{"formula": "BaLa2RuO6", "sg": "R-3, #148", "case": "Hf_La defect, 1 out of 8", "xc": "DFT (PBEsol)", "total spin magnetic moment of the cell [Bohr magnetons]": 7, "maximum site-projected spin moment [Bohr magnetons]": 1.113}
{"formula": "cubic Mg2Ge", "case": "Re_Mg defect, 1 out of 16", "xc": "PBEsol+SOC", "remark": "doubtful", "total spin magnetic moment of the cell [Bohr magnetons]": 0.981, "maximum site-projected spin moment [Bohr magnetons]": 0.530}
{"formula": "HfTi2Pt4Sb4", "sg": "I-42m", "case": "Ta substituting for Ti, 1 in 8", "xc": "DFT (r2SCAN)", "remark": "doubtful", "total spin magnetic moment of the cell [Bohr magnetons]": 0.000, "maximum site-projected spin moment [Bohr magnetons]": 0.000}
{"formula": "MgY2HfO6", "sg": "R3, #146", "case": "neutral V_Mg defect, 40-atom supercell", "xc": "r²SCAN+D3(BJ)", "remark": "doubtful: the cell isn't fully relaxed", "total spin magnetic moment of the cell [Bohr magnetons]": 2, "maximum site-projected spin moment [Bohr magnetons]": 0.548}
{"formula": "RuAl2", "sg": "I4/mmm", "case": "Bi substituting for Al, 1 in 18", "xc": "DFT (PBEsol)", "remark": "doubtful: the moment doesn't fit the electron count, so bands are partly filled on this k-mesh", "total spin magnetic moment of the cell [Bohr magnetons]": 1.105, "maximum site-projected spin moment [Bohr magnetons]": 0.145}
{"formula": "Ba2SrNBi", "sg": "P2/m, #10", "case": "Ge_Bi defect, 1 out of 6", "xc": "DFT (LDA)", "remark": "doubtful", "total spin magnetic moment of the cell [Bohr magnetons]": 0.001, "maximum site-projected spin moment [Bohr magnetons]": 0.000}
{"formula": "ordered In0.125Ga0.25Al0.625N", "sg": "Pmm2, #25", "case": "neutral V_N defect (site 2 of 6), 32-atom supercell", "xc": "DFT (LDA)", "remark": "doubtful", "total spin magnetic moment of the cell [Bohr magnetons]": 0.000, "maximum site-projected spin moment [Bohr magnetons]": 0.000}
{"formula": "OsBr4", "sg": "Cmmm, #65", "case": "Fe_Os defect, 1 out of 6", "xc": "r²SCAN+rVV10", "total spin magnetic moment of the cell [Bohr magnetons]": 2.002, "maximum site-projected spin moment [Bohr magnetons]": 3.649}
{"formula": "YSeF", "sg": "P63/mmc, #194", "case": "As_Se defect, 1 out of 8", "xc": "hybrid DFT (HSE06)", "remark": "doubtful", "total spin magnetic moment of the cell [Bohr magnetons]": 1, "maximum site-projected spin moment [Bohr magnetons]": 0.326}
{"formula": "Cs2LaBiSe4", "sg": "P2/m, #10", "case": "Zn_Bi defect, 1 out of 4", "xc": "RS-DDH", "total spin magnetic moment of the cell [Bohr magnetons]": 1, "maximum site-projected spin moment [Bohr magnetons]": 0.257}
{"formula": "CaMoO4", "sg": "C2/m", "case": "Lu substituting for Ca (site 1 of 2), 1 in 4", "xc": "DFT (r2SCAN)", "total spin magnetic moment of the cell [Bohr magnetons]": 1, "maximum site-projected spin moment [Bohr magnetons]": 0.578}
{"formula": "K5SrNa2Ag4As4", "sg": "P1, #1", "case": "closely spaced dopants", "xc": "DFT (r2SCAN)", "remark": "doubtful: the cells may be in different spin or electronic states, so their differences needn't come from the stated change", "total spin magnetic moment of the cell [Bohr magnetons]": 0.500}
{"formula": "Ba3NiSb2O9", "sg": "P-3m1, #164", "case": "neutral V_Sb defect, 30-atom supercell", "xc": "DFT (r2SCAN)", "remark": "doubtful: the run may have ended in a false, metastable or unconverged electronic or spin state", "total spin magnetic moment of the cell [Bohr magnetons]": 4.981, "maximum site-projected spin moment [Bohr magnetons]": 1.898}
{"formula": "Bi3InO6", "sg": "R-3", "case": "As substituting for O (4-fold site), 1 in 24", "xc": "DFT (r2SCAN)", "total spin magnetic moment of the cell [Bohr magnetons]": 1, "maximum site-projected spin moment [Bohr magnetons]": 0.370}
{"formula": "double perovskite Ca2MnWO6", "case": "neutral O_i defect, 40-atom supercell", "xc": "r²SCAN+rVV10", "remark": "not the ground state", "total spin magnetic moment of the cell [Bohr magnetons]": 18, "maximum site-projected spin moment [Bohr magnetons]": 4.323}
{"formula": "Sr2RuZnO6", "sg": "C2/m, #12", "case": "K_Sr defect, 1 out of 8", "xc": "hybrid DFT (HSE06)", "total spin magnetic moment of the cell [Bohr magnetons]": 7, "maximum site-projected spin moment [Bohr magnetons]": 1.155}
{"formula": "cubic BaSi2", "case": "Mn_Si defect, 1 out of 16", "xc": "HISS", "remark": "doubtful", "total spin magnetic moment of the cell [Bohr magnetons]": 5}
{"formula": "8H-SiC", "case": "Se_C defect (site 4 of 4), 12.5% Se substitution", "xc": "AM05", "remark": "doubtful", "total spin magnetic moment of the cell [Bohr magnetons]": 0.171, "maximum site-projected spin moment [Bohr magnetons]": 0.056}
{"formula": "ordered ZrI2.5Cl0.5", "sg": "Amm2, #38", "case": "Te_I defect (site 2 of 3), 20% Te substitution", "xc": "rVV10", "remark": "doubtful", "total spin magnetic moment of the cell [Bohr magnetons]": 0.500, "maximum site-projected spin moment [Bohr magnetons]": 0.133}
{"formula": "KBrF4", "sg": "I4/mcm, #140", "case": "Se_F defect, 1 out of 16", "xc": "DFT (r2SCAN)", "total spin magnetic moment of the cell [Bohr magnetons]": 1, "maximum site-projected spin moment [Bohr magnetons]": 0.512}
{"formula": "InPO4", "sg": "I-4, #82", "case": "neutral V_P defect, 30-atom supercell", "xc": "DFT (LDA)", "total spin magnetic moment of the cell [Bohr magnetons]": 1, "maximum site-projected spin moment [Bohr magnetons]": 0.436}
{"formula": "M-type GdTaO4", "sg": "C2/c", "case": "La substituting for Ta, 1 in 4", "xc": "BEEF-vdW", "total spin magnetic moment of the cell [Bohr magnetons]": 26, "maximum site-projected spin moment [Bohr magnetons]": 6.750}
{"formula": "In2Ga4AsSb5", "sg": "P3m1, #156", "case": "Sn_Sb defect (site 3 of 5), 1 out of 15", "xc": "DFT (PBEsol)", "remark": "doubtful: the moment doesn't fit the electron count, so bands are partly filled on this k-mesh", "total spin magnetic moment of the cell [Bohr magnetons]": 0.696, "maximum site-projected spin moment [Bohr magnetons]": 0.067}
{"formula": "tetragonal CaWO4", "case": "Zr_Ca defect, 25% Zr substitution", "xc": "DFT (PBEsol)", "remark": "doubtful: the moment doesn't fit the electron count, so bands are partly filled on this k-mesh", "total spin magnetic moment of the cell [Bohr magnetons]": 1.109, "maximum site-projected spin moment [Bohr magnetons]": 0.404}